Crystal & Case & Theory & Remark & Result \\
\hline
amorphous oxide of In and Ga in the atomic ratio 1:2 & O atom (bonded to 1 In and 2 Ga; 3.22 Å from the defect) at interstitial H (charge +1; as a hydroxyl; nearest metals Ga at 2.4 Å, Ga at 2.5 Å, In at 2.6 Å, In at 2.9 Å and In at 3.1 Å) & LAK on r²SCAN geometries & such values missed their lab check; a learned potential made the glass & ¹⁷O quadrupolar coupling constant C_Q 3.90 MHz \\
InGaZnO$_{4}$ (amorphous, low density, 5.24 g/cm³) & O atom (bonded to 3 In and 1 Zn at 1.98 to 2.23 Å), defect-free quenched configuration #1 & LAK on r²SCAN geometries & such values missed their lab check; a learned potential made the glass & ¹⁷O quadrupolar coupling constant C_Q -2.15 MHz \\
a-InGaZnO (In:Ga:Zn = 1:3:6) & O atom (bonded to 2 Ga and 1 Zn; 2.79 Å from the defect) at an O vacancy holding two H (charge 0; as two H on metals; the missing O was bonded to 1 Ga and 3 Zn; nearest metals Zn at 2.0 Å, Zn at 2.1 Å, Ga at 2.6 Å, Zn at 2.8 Å and Zn at 3.3 Å) & LAK on r²SCAN geometries & such values missed their lab check; a learned potential made the glass & ¹⁷O quadrupolar coupling constant C_Q 4.91 MHz \\
amorphous oxide of Ga and Zn in the atomic ratio 1:1 & O atom (bonded to 2 Ga and 1 Zn at 1.81 to 2.02 Å), defect-free quenched configuration #1 & r²SCAN with semicore states & such values missed their lab check; a learned potential made the glass & ¹⁷O quadrupolar coupling constant C_Q 4.99 MHz \\
amorphous oxide of In and Zn in the atomic ratio 1:2 & O atom (bonded to 1 In and 3 Zn at 1.95 to 2.27 Å) (the higher in coupling of 2 such), defect-free quenched configuration #2 & r²SCAN with semicore states & such values missed their lab check; a learned potential made the glass & ¹⁷O quadrupolar coupling constant C_Q -2.26 MHz \\
a-InGaZnO (In:Ga:Zn = 5:1:3) & O atom (bonded to 4 In; 3.41 Å from the defect) at an O vacancy holding one H (charge +1; as H on metal; the missing O was bonded to 2 In, 1 Ga and 1 Zn; nearest metals In at 2.0 Å, In at 2.2 Å, Zn at 2.5 Å, Ga at 2.8 Å and Zn at 3.6 Å) & LAK on r²SCAN geometries & such values missed their lab check; a learned potential made the glass; the structure isn't a minimum in HSE06 & ¹⁷O quadrupolar coupling constant C_Q -0.88 MHz \\
a-InGaZnO (In:Ga:Zn = 3:1:1) & O atom (bonded to 2 In, 1 Ga and 1 Zn at 1.99 to 2.18 Å), defect-free quenched configuration #1 & r²SCAN with semicore states & such values missed their lab check; a learned potential made the glass & ¹⁷O quadrupolar coupling constant C_Q 2.36 MHz \\
a-InGaZnO (In:Ga:Zn = 2:1:1) & O atom (bonded to 2 In and 1 Ga at 1.87 to 2.19 Å), defect-free quenched configuration #2 & LAK on r²SCAN geometries & such values missed their lab check; a learned potential made the glass & ¹⁷O quadrupolar coupling constant C_Q 5.01 MHz \\
amorphous oxide of Ga and Zn in the atomic ratio 5:1 & O atom (bonded to 3 Ga; 2.70 Å from the defect) at an O vacancy holding one H (charge +1; as H on metal; the missing O was bonded to 3 Ga; nearest metals Ga at 1.8 Å, Ga at 2.0 Å, Ga at 2.0 Å, Zn at 3.2 Å and Ga at 3.4 Å) & DFT (r2SCAN) & such values missed their lab check; a learned potential made the glass; includes a lasting rearrangement of the glass & ¹⁷O quadrupolar coupling constant C_Q 6.61 MHz; EFG asymmetry parameter η 0.16 \\
amorphous Ga2O3 & O atom (bonded to 3 Ga at 1.86 to 1.96 Å), defect-free, quenched sample 2 & DFT (r2SCAN) & such values missed their lab check; a learned potential made the glass & ¹⁷O quadrupolar coupling constant C_Q 5.19 MHz; EFG asymmetry parameter η 0.64 \\
a-InGaZnO (In:Ga:Zn = 1:1:4) & O atom (bonded to 2 Ga and 1 Zn; 3.82 Å from the defect) at an O vacancy holding one H (charge -1; as H on metal; the missing O was bonded to 1 In and 3 Zn; nearest metals Ga at 1.5 Å, In at 1.8 Å, Zn at 2.5 Å, Zn at 2.6 Å and Zn at 3.3 Å) & DFT (r2SCAN) & such values missed their lab check; a learned potential made the glass; metals trap two of the electrons, and in HSE06 such forms are almost never as stable as charge +1 & ¹⁷O quadrupolar coupling constant C_Q 5.41 MHz; EFG asymmetry parameter η 0.33 \\
amorphous In-Zn oxide (In:Zn = 5:1) & O atom (bonded to 3 In; 1.88 Å from the defect) at interstitial H (charge +1; as a hydroxyl; nearest metals In at 2.6 Å, In at 2.7 Å, In at 2.9 Å, In at 3.0 Å and In at 3.2 Å) & HSE06 on r²SCAN geometries & such values missed their lab check; a learned potential made the glass & ¹⁷O quadrupolar coupling constant C_Q -3.02 MHz \\
amorphous oxide of In and Zn in the atomic ratio 1:1 & O atom (bonded to 3 In and 1 Zn; 3.03 Å from the defect) at an O vacancy holding one H (charge +1; as H on metal; the missing O was bonded to 1 In and 3 Zn; nearest metals Zn at 1.9 Å, Zn at 2.0 Å, Zn at 2.1 Å, Zn at 2.7 Å and In at 3.0 Å) & HSE06 on r²SCAN geometries & such values missed their lab check; a learned potential made the glass; includes a lasting rearrangement of the glass & ¹⁷O quadrupolar coupling constant C_Q 3.11 MHz \\
a-InGaZnO (In:Ga:Zn = 1:1:2) & O atom (bonded to 2 In, 1 Ga and 1 Zn; 2.96 Å from the defect) at an O vacancy holding one H (charge +1; as H on metal; the missing O was bonded to 1 Ga and 2 Zn; nearest metals Zn at 1.7 Å, Zn at 1.8 Å, Ga at 2.6 Å, Zn at 3.1 Å and Ga at 3.2 Å) & DFT (r2SCAN) & such values missed their lab check; a learned potential made the glass & ¹⁷O quadrupolar coupling constant C_Q 4.38 MHz; EFG asymmetry parameter η 0.39 \\
a-InGaZnO (In:Ga:Zn = 2:2:1) & O atom (bonded to 2 In, 1 Ga and 1 Zn; 3.26 Å from the defect) at interstitial H (charge -1; as a hydroxyl; nearest metals Zn at 2.5 Å, Ga at 2.5 Å, In at 2.8 Å, Zn at 2.8 Å and In at 3.0 Å) & LAK on r²SCAN geometries & such values missed their lab check; a learned potential made the glass; metals trap two of the electrons, and in HSE06 such forms are almost never as stable as charge +1 & ¹⁷O quadrupolar coupling constant C_Q 3.10 MHz \\
amorphous oxide of In and Ga in the atomic ratio 2:1 & O atom (bonded to 2 In and 2 Ga at 1.84 to 2.59 Å), defect-free quenched configuration #2 & r²SCAN with semicore states & such values missed their lab check; a learned potential made the glass & ¹⁷O quadrupolar coupling constant C_Q 4.02 MHz \\